Crystal; System; Theory; Average bond length of Li in the domain interior [Å]; Average lithium bond length at the domain wall [Å]; ⟨d(Li)⟩, saddle point of wall motion [Å]
180° wall between polar domains on the (11-20) plane of wurtzite LiI; armchair domain wall between opposite polarities, +3% biaxial strain transverse to the polar axis; r2SCAN+rVV10; 2.785; 2.790; 2.782